Computed values

crystal  symmetry  case  theory  remark  result
zinc-blende GeSi  F-43m  beryllium dopant on a germanium site (BeGe), ordered cell, defect charge -2  PBEsol  from a small supercell, whose images affect the defect strongly  diagonal element of the isotropic on-site force-constant matrix of Be 9.8 eV/Å²
SiGe (F-43m) with 6.25% of the Si atoms replaced by In (1.5×10²¹ cm⁻³)  -  ordered alloy supercell, periodic charge-neutral doping, pristine r2SCAN lattice constants, SOC not included  r2SCAN  not checked against measurements  rms hole–impurity matrix element times supercell volume at momentum transfer 0.80 Å⁻¹, 0.36 eV from the band edge 140 eV Å³
the gas-phase dissociative ionization e⁻ + MeCpH → MeCp + H⁺ + 2 e⁻  -  parent molecule: 1-methylcyclopentadiene  B2GP-PLYP-D3(BJ)//ωB97X-D3(BJ)  this method's mean absolute error is over its lab check's limit  thermodynamic threshold energy at 0 K 16.93 eV
GaN(0001), with three F for every four top Ga atoms  -  etch step *GaF + HF(g) → *GaF-F + H (on 1 N) (HF splitting its H-F bond), N site with initial N–Ga bond lengths of 1.95, 1.95, 1.95 and 1.97 Å, cell area 1.05 nm²  r2SCAN+rVV10  not checked against measurements; the polar slab has an unscreened field  adsorption energy before reaction (negative if bound) -1.31 eV; E(product) − E(separated reactants) -0.69 eV
NH* dissociation to H* and N* on γ-TiAl(110) with Al termination  -  -  rev-vdW-DF2  this method missed its lab check  energy barrier for the surface reaction from the adsorbed initial state 0.95 eV
bare tungsten(110)  -  reaction HfCl4 → HfCl3* + Cl* at a full inhibitor layer of butyltrihydroxysilane (bound by Si(nBu)(OH)3 → SiC4H11O3* + ½ H2; 5.4 per nm²), less one molecule per cell,, 1.48 nm² surface unit cell, gas-phase pressure of 10 Pa  transition-state theory on optB88-vdW//r2SCAN+rVV10  not checked against measurements; from a constrained structure, not a true saddle; the inhibitors move aside, over an unknown barrier; the reference layer relaxed to a lower form; the top may be a constrained point on the way into the layer; with estimated vibrations  log10 of the surface reaction rate constant relative to the adsorbed state, k in s⁻¹, T = 250 °C -12.2
gaseous Mg(NEt2)2  -  -  PBE0-D3(BJ)  -  permanent dipole moment 0.00 D; HOMO energy, E_HOMO -5.26 eV; theoretical HOMO-LUMO separation 4.88 eV; E_ZPE 720.4 kJ mol⁻¹; standard absolute molar entropy, 298 K 525 J/(mol K); harmonic vibrational frequency of the most intense IR band 2925 cm⁻¹
the Al vacancy on Al-terminated CsCl-type OsAl(100)  -  ideal cut, lowest-energy termination  RPBE  not checked against measurements; uses lower magnetic states in which it wasn't relaxed  E_form^eff (T = 300 °C, vs. bulk crystal at exact stoichiometry) 1.00 eV
amorphous 2:2:1 indium-gallium-zinc oxide  -  O atom (bonded to 4 In; 2.82 Å from the defect) at interstitial H (charge -1; as H on metal; nearest metals Zn at 1.6 Å, In at 2.0 Å, In at 3.3 Å, Ga at 3.4 Å and In at 3.6 Å)  HSE06 on r2SCAN geometries  such values missed their lab check; a learned potential made the glass; usually not the lowest form at this charge; includes a lasting rearrangement of the glass  ¹⁷O NMR quadrupolar coupling parameter C_Q 1.44 MHz
bond scission of adsorbed CHCO that gives CHC* and O* on rhodium (211)  -  -  rev-vdW-DF2  -  stretched C-O bond length in the TS geometry (bond breaking) 1.99 Å; magnitude of the imaginary frequency at the transition state in the rigid-slab approximation 395 cm⁻¹; net Bader charge of the adsorbate at the transition state -1.03 e; ΔE_ZPE‡ for the forward reaction -0.06 eV
PbTi2C MAX phase  -  -  LAK  not checked against measurements  ballistic conductance per unit area across the (0001) plane 0.278 ×10¹⁵ S/m²; ballistic conductance per unit area across the (10-10) plane 0.706 ×10¹⁵ S/m²; ballistic conductance per unit area across the (11-20) plane 0.702 ×10¹⁵ S/m²; ballistic conductance per unit area across the (10-11) plane 0.700 ×10¹⁵ S/m²; mean ballistic G/A, averaged over all planes 0.599 ×10¹⁵ S/m²
β-gallium sesquioxide  C2/m  gallium vacancy (VGa), 4-fold O-coordinated Ga site, mean distance 1.84 Å, total magnetic moment 3 μB for q = +2 and 2 μB for q = +1  DD-r2SCAN  the same atoms are lower as another defect; the spin is unsure; the host also self-traps holes; such values missed their lab check  vertical excitation energy from the VBM to the defect level, initial charge state +2 2.69 eV